| Formula | Symmetry | System | Method | Remark | Result |
|---|---|---|---|---|---|
| orthorhombic bismuth fluoride | - | (100) facet, 9.8 Å film | PET-MAD-S 1.6 (machine-learned potential) | - | surface energy 0.6 J/m² |
| orthorhombic HfSi3O8 | Immm | - | r²SCAN | - | electron effective mass 0.85 electron masses |
| orthorhombic Ga3As2Sb | Imm2 | (010) facet, 18.5 Å film | HSE06@PBE | - | theoretical smallest direct gap 1.093 eV |
| FeB-type titanium monosilicide | Pnma | (100) facet, 13.1 Å film | PBEsol | doubtful: it includes the strain energy of another functional's geometry | surface energy 2.6 J/m² |